DFT results

compound & space group & system & functional & remark & result \\
\hline
Al1 Ni1 & No. 221 & unsupported 0.74-nm-thick nanosheet with (111) faces, made, 9 atomic layers, both faces Al-terminated, with 7.1 H atoms/nm² adsorbed in an ordered layer on the top face, 300 K, current along [10-1] & PBEsol on rescaled r²SCAN geometries & not checked against measurements & ballistic conductance per width G/W at -0.2 eV relative to the Fermi level 7.60 G₀/nm; ballistic conductance per width G/W at -0.1 eV relative to the Fermi level 6.79 G₀/nm; ballistic conductance per width G/W at +0.1 eV relative to the Fermi level 7.25 G₀/nm; ballistic conductance per width G/W at +0.2 eV relative to the Fermi level 7.38 G₀/nm \\
TiSi2 & Fddd & free-standing 1.49 nm thick (001) film, with a the shortest axis and c the longest, 7 atomic layers, 300 K, current along [100] & r2SCAN & not checked against measurements & width-normalised Sharvin conductance G$_{Sh}$/W 8.89 G₀/nm; area-specific ballistic conductance G$_{bal}$/A 0.462 ×10¹⁵ S/m²; Sharvin conductance per unit area relative to the bulk value 0.690; conductivity normalised by its bulk value at the same constant τ 0.483 \\
Ag & No. 225 & unsupported 0.95-nm-thick nanosheet with (111) faces, made, 4 atomic layers, 300 K, current along [1-21] & RPBE on rescaled r²SCAN geometries & not checked against measurements & ballistic conductance per width G/W at -0.2 eV relative to the Fermi level 10.3 G₀/nm; ballistic conductance per width G/W at -0.1 eV relative to the Fermi level 10.4 G₀/nm; ballistic conductance per width G/W at +0.1 eV relative to the Fermi level 10.8 G₀/nm; ballistic conductance per width G/W at +0.2 eV relative to the Fermi level 10.8 G₀/nm \\
Mo1 Si2 & No. 139 & unsupported 1.17-nm-thick nanosheet with (001) faces, made, 9 atomic layers, both faces Si-terminated and cut 1.29 Å above the next Mo layer, with 9.7 Cl atoms/nm² adsorbed in an ordered layer on the top face, 300 K, current along [010] & r2SCAN & not checked against measurements; the adsorbed atoms are so close that they probably repel and overlap & ballistic conductance per width G/W at -0.2 eV relative to the Fermi level 6.01 G₀/nm; ballistic conductance per width G/W at -0.1 eV relative to the Fermi level 5.37 G₀/nm; ballistic conductance per width G/W at +0.1 eV relative to the Fermi level 5.22 G₀/nm; ballistic conductance per width G/W at +0.2 eV relative to the Fermi level 5.29 G₀/nm \\
Cu & No. 225 & unsupported 0.83-nm-thick nanosheet with (111) faces, made, 4 atomic layers, 300 K, current along [1-21] & r2SCAN & not checked against measurements & ballistic conductance per width G/W at -0.2 eV relative to the Fermi level 11.9 G₀/nm; ballistic conductance per width G/W at -0.1 eV relative to the Fermi level 12.0 G₀/nm; ballistic conductance per width G/W at +0.1 eV relative to the Fermi level 12.4 G₀/nm; ballistic conductance per width G/W at +0.2 eV relative to the Fermi level 12.5 G₀/nm \\
Mo1 P1 & No. 187 & unsupported 1.68-nm-thick nanosheet with (10$\bar{1}$0) faces, made, 12 atomic layers, unlike faces with the top one P-terminated, 300 K, current along [0001] & r2SCAN & not checked against measurements & ballistic conductance per width G/W at -0.2 eV relative to the Fermi level 12.6 G₀/nm; ballistic conductance per width G/W at -0.1 eV relative to the Fermi level 12.4 G₀/nm; ballistic conductance per width G/W at +0.1 eV relative to the Fermi level 11.1 G₀/nm; ballistic conductance per width G/W at +0.2 eV relative to the Fermi level 11.1 G₀/nm \\
Co1 Si2 & No. 225 & unsupported 1.24-nm-thick nanosheet with (100) faces, made, 9 atomic layers, both faces Si-terminated, with 7.1 N atoms/nm² adsorbed in an ordered layer on the top face, 300 K, current along [001] & PBEsol on rescaled r²SCAN geometries & not checked against measurements & width-normalised Sharvin conductance G$_{Sh}$/W 9.53 G₀/nm; area-specific ballistic conductance G$_{bal}$/A 0.596 ×10¹⁵ S/m²; Sharvin conductance per unit area relative to the bulk value 0.739; conductivity normalised by its bulk value at the same constant τ 0.598; ballistic conductance normalised by that of the bare film for the same transport direction 0.642 \\
Mo & No. 229 & unsupported 4.01-nm-thick nanosheet with (110) faces, made, 18 atomic layers, 300 K, current along [1-1-1] & PBEsol + non-self-consistent spin-orbit coupling on rescaled r²SCAN geometries & not checked against measurements & width-normalised Sharvin conductance G$_{Sh}$/W 66.0 G₀/nm; area-specific ballistic conductance G$_{bal}$/A 1.28 ×10¹⁵ S/m²; Sharvin conductance per unit area relative to the bulk value 1.00; conductivity normalised by its bulk value at the same constant τ 0.893 \\
Al & No. 225 & unsupported 0.69-nm-thick nanosheet with (111) faces, made, 3 atomic layers, with 7.3 H atoms/nm² adsorbed in an ordered layer on the top face, 300 K, current along [10-1] & RPBE on rescaled r²SCAN geometries & not checked against measurements & ballistic conductance per width G/W at -0.2 eV relative to the Fermi level 7.37 G₀/nm; ballistic conductance per width G/W at -0.1 eV relative to the Fermi level 8.07 G₀/nm; ballistic conductance per width G/W at +0.1 eV relative to the Fermi level 7.50 G₀/nm; ballistic conductance per width G/W at +0.2 eV relative to the Fermi level 8.13 G₀/nm \\
Co & No. 225 & unsupported 0.8-nm-thick nanosheet with (111) faces, made, 4 atomic layers, 300 K, current along [1-21] & r²SCAN on rescaled PBEsol geometries & not checked against measurements; a lower magnetic state may have been missed & width-normalised Sharvin conductance G$_{Sh}$/W 12.4 G₀/nm; area-specific ballistic conductance G$_{bal}$/A 1.19 ×10¹⁵ S/m²; Sharvin conductance per unit area relative to the bulk value 0.936; conductivity normalised by its bulk value at the same constant τ 0.908; majority-spin ballistic conductance fraction G$_{maj}$/(G$_{maj}$ + G$_{min}$) 45 % \\
P1 Ta1 & No. 109 & unsupported 0.43-nm-thick nanosheet with (112) faces, made, 4 atomic layers, unlike faces with the top one Ta-terminated, 300 K, current along [11-1] & PBEsol + non-self-consistent spin-orbit coupling on rescaled r²SCAN geometries & not checked against measurements; very sensitive to the Fermi level & ballistic conductance per width G/W at -0.2 eV relative to the Fermi level 3.12 G₀/nm; ballistic conductance per width G/W at -0.1 eV relative to the Fermi level 1.41 G₀/nm; ballistic conductance per width G/W at +0.1 eV relative to the Fermi level 1.37 G₀/nm; ballistic conductance per width G/W at +0.2 eV relative to the Fermi level 2.61 G₀/nm \\
Ir & No. 225 & unsupported 0.96-nm-thick nanosheet with (100) faces, made, 5 atomic layers, 300 K, current along [001] & PBEsol + non-self-consistent spin-orbit coupling on rescaled r²SCAN geometries & not checked against measurements & width-normalised Sharvin conductance G$_{Sh}$/W 18.6 G₀/nm; area-specific ballistic conductance G$_{bal}$/A 1.51 ×10¹⁵ S/m²; Sharvin conductance per unit area relative to the bulk value 0.773; conductivity normalised by its bulk value at the same constant τ 0.587 \\
As1 Nb1 & No. 109 & unsupported 0.52-nm-thick nanosheet with (100) faces, made, 3 atomic layers, 300 K, current along [010] & RPBE on rescaled r²SCAN geometries & not checked against measurements; very sensitive to the Fermi level & width-normalised Sharvin conductance G$_{Sh}$/W 2.20 G₀/nm; area-specific ballistic conductance G$_{bal}$/A 0.324 ×10¹⁵ S/m²; Sharvin conductance per unit area relative to the bulk value 6.07; conductivity normalised by its bulk value at the same constant τ 2.67; majority-spin ballistic conductance fraction G$_{maj}$/(G$_{maj}$ + G$_{min}$) 45 % \\
C1 W1 & No. 187 & unsupported 0.71-nm-thick nanosheet with (0001) faces, made, 5 atomic layers, both faces W-terminated, 300 K, current along [11-20] & RPBE on rescaled r²SCAN geometries & not checked against measurements & width-normalised Sharvin conductance G$_{Sh}$/W 5.22 G₀/nm; area-specific ballistic conductance G$_{bal}$/A 0.566 ×10¹⁵ S/m²; Sharvin conductance per unit area relative to the bulk value 2.06; conductivity normalised by its bulk value at the same constant τ 1.92 \\
NiSi & Pnma & free-standing 0.51 nm thick (100) film, 8 atomic layers, both faces Si-terminated and cut 0.87 Å above the next Ni layer, 300 K, current along [010] & PBEsol on rescaled r²SCAN geometries & not checked against measurements & ballistic conductance per width G/W at -0.2 eV relative to the Fermi level 7.30 G₀/nm; ballistic conductance per width G/W at -0.1 eV relative to the Fermi level 6.97 G₀/nm; ballistic conductance per width G/W at +0.1 eV relative to the Fermi level 5.62 G₀/nm; ballistic conductance per width G/W at +0.2 eV relative to the Fermi level 6.54 G₀/nm \\
Ni1 Si2 & No. 225 & unsupported 1.14-nm-thick nanosheet with (110) faces, made, 6 atomic layers, 300 K, current along [001] & r2SCAN & not checked against measurements & width-normalised Sharvin conductance G$_{Sh}$/W 7.33 G₀/nm; area-specific ballistic conductance G$_{bal}$/A 0.498 ×10¹⁵ S/m²; Sharvin conductance per unit area relative to the bulk value 0.953; conductivity normalised by its bulk value at the same constant τ 0.852 \\